Calculated properties

PtF6 adsorbed on Si-terminated PtSi(011) (axes b < a < c) precovered with 5.1 F per nm², surface cell area 1.58 nm²
functional: rev-vdW-DF2
remark: the surface itself rearranges; an adsorbed state may be short-lived
shortest bond from adsorbate F to surface Si: 1.67 Å
longest Pt-F bond length within the adsorbate: 2.15 Å